First-principles data

- chalcopyrite MgGeAs₂(001) with a cubic InAs(100) overlayer: r2SCAN+rVV10 (remark: not checked against measurements) VBO (InAs relative to MgGeAs₂) 0.19 eV
- Sb(0001) bonded to TiSi₂(111) (C49 type): r2SCAN+rVV10 work of adhesion (limited to the metal's work of cohesion) 0.67 J/m2